First-principles data

| crystal | symmetry | system | method | remark | result |
|---|---|---|---|---|---|
| vacancy-compensated Dy-doped HfO2 (monoclinic, P21/c) with 12.5% Dy on cation sites and 3.12% vacancies on O sites | - | fully relaxed, single Hf28Dy4O62 SQS | LDA | not checked against measurements | short lattice constant of the pseudocubic cell 5.101 Å; intermediate edge length of the pseudocubic cell 5.158 Å; long-axis lattice parameter of the pseudocubic cell 5.250 Å |
| bare Mo(110) | - | ordered monolayer of the phosphonic acid C18H39O3P (R-PO(OH)2 → RPO3* + H2, R = octadecyl), 4.09 molecules per nm², 2 per cell | optB88-vdW on rev-vdW-DF2 geometries | this kind of calculation missed its lab check; such changes were mostly too negative; noisy by about 0.05 eV | work function shift relative to the uncoated surface -1.48 eV |
| Si27C18O45H54 model of organosilicate glass (SiCOH) with a methyl-to-silicon ratio of 2:3 | - | reaction Si-CH3 + H2S → Si-SH + CH4 of one molecule with one Si-CH3 bond, pre-reaction complex at one 1.83 Å Si–C bond chosen for a low-energy transition state, attacked Si bonded to 3 O and 1 C, leaving C bonded to 3 H and 1 Si at 111°, 111° and 111° to that bond | r2SCAN+rVV10 | the glass is a bond-switching model | Bader effective charge of the Si being attacked 3.15 e; net atomic charge of the leaving C from Bader analysis -0.80 e; atoms-in-molecules (AIM) net charge of the molecule's sulfur 0.09 e; QTAIM charge of the transferred H atom -0.05 e |
| gaseous Ti(nPr)Cl3 | - | - | PBE0-D3(BJ) | - | dipole moment 2.18 D; HOMO energy level -8.23 eV; theoretical ε_LUMO − ε_HOMO 5.29 eV; zero-point correction 253.5 kJ mol⁻¹; S°(298 K) 437 J/(mol K); strongest infrared absorption peak, harmonic wavenumber 503 cm^-1 |
| single Pt atom on freestanding 1H-TaS2 monolayer with one S vacancy in the top S layer | - | TS for passing through the sheet | rev-vdW-DF2 | - | z − z_mid, with z_mid the mid-plane of the sheet 0.19 Å; Bader partial charge of platinum -0.36 e; m_Hirshfeld(Pt) 0.00 μB; spin moment of the whole cell (N↑ − N↓) 0 μB; d_min(Pt–S) 2.31 Å; d_min(Pt–Ta) 2.64 Å |
| amorphous InGaZnO4 | - | O atom (bonded to 1 In, 1 Ga and 2 Zn; 3.32 Å from the defect) at an O vacancy (charge +2; the missing O was bonded to 1 In, 1 Ga and 1 Zn; nearest metals Ga at 2.3 Å, In at 2.5 Å, Zn at 2.7 Å, Ga at 2.7 Å and Ga at 3.2 Å) | HSE06 on r2SCAN geometries | such values missed their lab check; a learned potential made the glass | ¹⁷O C_Q 1.86 MHz |
| quartz (silica) | P3_221, trigonal | S_O-V_O associate, spin-polarized, total moment 1 μB at charge state +1 and 0 μB at charge state 0, not the lowest-energy structure but a metastable one at charge state 0 | HSE06 | one charge is never the lowest (negative U); such values missed their lab check | E_rel (q = +1, from the q = 0 geometry) 1.42 eV; Huang–Rhys factor S for relaxation in charge state +1 from the geometry of charge state 0 33; effective harmonic phonon energy of the q = +1 potential energy curve in the +1/0 configuration coordinate diagram 35 meV; E_rel (q = 0, from the q = +1 geometry) 1.48 eV; Huang–Rhys factor S for relaxation in charge state 0 from the geometry of charge state +1 33; effective harmonic phonon energy of the q = 0 potential energy curve in the +1/0 configuration coordinate diagram 38 meV |
| 4H-SiC(0001), with one H on each top Si atom | - | reaction Si-H* + Si2Cl6 → Si-Si(SiCl3)Cl2* + HCl (ligand exchange on a hydrogen-ended surface; SiCl3 = trichlorosilyl), periodic cell with a 0.98 nm² cross section | HSE06-D3(BJ)//r2SCAN+rVV10 | on the hexagonally stacked one of this polytype's two terraces | E_LUMO − E_vac of the slab after reaction, with any gaseous byproduct removed -3.71 eV |
| gaseous Rh(OH)⁺ | - | quartet, cation of: hydroxorhodium | B2GP-PLYP-D3(BJ)//ωB97X-D3(BJ) | the doublet is spin-contaminated, so the true gap may differ much; a ground state's spin is unsure | doublet–quartet electronic energy gap (E_D − E_Q) 0.08 eV |
| aqueous cleavage of the B-O bond of B(OH)2-OPO(OH)2 (a cluster model of borophosphosilicate glass) by HF2⁻ | - | 3 extra explicit H2O, [etchant] = 1 M, associative pathway | r2SCAN-D4/SMD//B3LYP-D4 | this method missed its lab check | ΔG‡ at 25 °C (maximum rise in G from the reactants or any prior minimum) 31.8 kJ mol⁻¹; base-10 logarithm of the per-bond Eyring rate in s⁻¹ at 25 °C and an etchant concentration of 1 mol L⁻¹ 7.2 |
| zinc blende Ge0.5Si0.5 | - | Rh_Ge | DD-RSH-CAM | not converged with the cell's size | zero-phonon line for hole capture in charge state -1 0.67 eV; Franck–Condon shift for hole capture at charge -1 0.29 eV; mean phonon energy ħω for hole capture at q = -1 28 meV; lower limit of the Huang-Rhys parameter for hole capture at q = -1 10.2; classical activation barrier to radiationless hole capture at a centre of charge -1 0.13 eV; luminescence peak if a centre of charge -1 captures a hole radiatively 0.38 eV |
| gaseous SiH4 | - | name: silane | binary-encounter-Bethe (BEB) theory on Hartree-Fock orbitals with an ωB97M-V threshold | - | peak total electron-impact ionisation cross-section 5.17 Å² |
| gas-phase dissociative ionization e⁻ + Ge(CH2tBu)Cl3 → Ge(CH2tBu)Cl2 + Cl⁺ + 2 e⁻ | - | - | r2SCAN-D4//ωB97X-D3(BJ) | not checked against measurements | thermochemical threshold at 0 K 16.90 eV |
| gaseous CoCp(CO)(NH3) | - | name: ammine(carbonyl)(cyclopentadienyl)cobalt | binary-encounter-Bethe (BEB) theory on Hartree-Fock orbitals with an ωB97M-V threshold | not checked against measurements; Hartree-Fock's electronic state may differ from DFT's; a ground state's spin is unsure | peak total electron-impact ionisation cross-section 19.3 Å²; electron energy at the peak of the ionisation cross section 82 eV |
| 5-atom W cluster on bare WC(0001), ending in W | - | unreacted on the surface | PBEsol | the same calculation in r2SCAN+rVV10 missed its lab check | energy of the heaped or upright form less the flat-lying form 1.01 eV |
| platinum silicide | Pnma, orthorhombic | freestanding 0.64-nm-diameter nanowire oriented along the [100] direction, 12-atom Pt6Si6 repeat unit, axial transport at 300 K | PBEsol on rescaled r2SCAN geometries | not checked against measurements; partly reconstructed from the ideal cut | G_ball (ΔE_F = -0.2 eV) 1.52 G₀; G_ball (ΔE_F = -0.1 eV) 0.208 G₀; G_ball (ΔE_F = +0.1 eV) 0.223 G₀; G_ball (ΔE_F = +0.2 eV) 1.68 G₀ |
| ZrO2 (polar orthorhombic Pca2₁) doped with Sc on 18.8% of the cation sublattice and charge-balanced by vacancies on 4.69% of O sites | - | 0 GPa, one Zr26Sc6O61 quasirandom supercell, spatially uniform +P to −P switching, tetragonal pathway | r2SCAN+rVV10 | this method missed its lab check; a more distorted form of the stress-free polar phase is lower; real films switch at far lower fields | intrinsic coercive field for forward switching, from the steepest slope of the energy path 4.7 MV/cm; E_c,int from the path's maximum slope, backward direction 3.1 MV/cm |
| gas-phase ion-pair formation e⁻ + Ni(CO)3(CNMe) → Ni(CO)3⁺ + CNMe⁻ (as loosely held pieces) + e⁻ | - | CNMe: methyl isocyanide | B2GP-PLYP-D3(BJ)//ωB97X-D3(BJ) | not checked against measurements; the double hybrid and the other functionals disagree | thermochemical threshold at 0 K 11.61 eV |
| anatase titanium dioxide | I4_1/amd, tetragonal | Al_Ti-F_O associate, charge 0, atom: Ti with 5 O at 1.83 to 1.98 Å and 1 F at 2.09 Å, 2.1 Å from the defect | r²SCAN | - | ground-state partial charge on titanium from Bader analysis 2.32 e; change in Ti Bader charge relative to the perfect crystal -0.01 e |
| β-Si3N4(0001) functionalized with NH2 at 6.0/nm² and NH at 6.0/nm² | - | band of the rock of NH2 bonded to Si (4 modes per cell) at the reacting site before the step N-H* + SiMe3(NMe2) → N-SiMe2(NMe2)* + CH4, lateral cell size 1.5 nm² | rev-vdW-DF2 | not checked against measurements | infrared intensity per cell for polarization perpendicular to the surface 3.8 km/mol |
| monoclinic hafnium oxide | P2_1/c, monoclinic | N_i, charge +2, spin 1/2, about C1 symmetry, nucleus: Hf with 7 O at 2.02 to 2.24 Å and 1 N at 2.59 Å, 2.59 Å from the atom with the most spin | r2SCAN on HSE06 geometries | the isotropic part lacks core polarization | isotropic component of the ¹⁷⁷Hf hyperfine tensor 12.0 MHz; b(¹⁷⁷Hf) in A∥ = a + 2b 0.83 MHz |
| a shorted capacitor of wurtzite Al0.67Sc0.33N (0001) between Al(111) electrodes | - | 8 cation planes thick, ordered alloy with zigzag chains of the rarer cation, fcc Al strained to fit the film, abrupt single-domain model, with 1 N removed and 1 O added for each outermost cation at its top interface, at the bottom electrode | LDA on r2SCAN+rVV10 geometries | the same calculation in r2SCAN+rVV10 missed its lab check; an electrode reconstructed; carriers spilled into the film in r2SCAN+rVV10, so barriers and fields reflect a pinned band edge, not the interface; includes any change in the interface's bonding | Φ_n(P away from electrode) − Φ_n(P toward electrode) -0.32 eV |
| β-gallium oxide | - | F_O-V_Ga associate, charge 0, spin 1, on the Ga site with 4 O at a mean 1.84 Å and the O site with 3 Ga at a mean 1.91 Å, about C1 symmetry, nucleus: O with 3 Ga at 1.86 to 2.01 Å, 4.91 Å from the atom with the most spin | PBEsol on HSE06 geometries | the sign means little, as η is near 1 | e²qQ/h for ¹⁷O -3.94 MHz |
| AlN(0001) (initially 0.75 ML NH2 + 0.25 ML NH3 filling the Al top sites) with 3.0 Br atoms per nm² in place of NH2 | - | reaction NH2(surface) + 1/2 Br2(g) → Br(surface) + 1/2 N2(g) + H2(g), lateral cell area of 1.00 nm² | r2SCAN+rVV10 | not checked against measurements; a rebuilt layer, which a real surface needn't reach; the polar slab has an unscreened field | coverage-averaged reaction energy, 0 → this coverage -0.40 eV |